MACE-MPA-0 (machine-learned potential) predicts that Sc2GaAlO6 in Cm has a shear modulus (Hill average) of 70.07 GPa, a Young's modulus (Hill average) of 176.4 GPa, a Poisson's ratio (Hill average) of 0.259, a longitudinal speed of sound in a polycrystal of 7.125 km/s, a transverse speed of sound in a polycrystal of 4.065 km/s and an elastic Debye temperature of 603.5 K.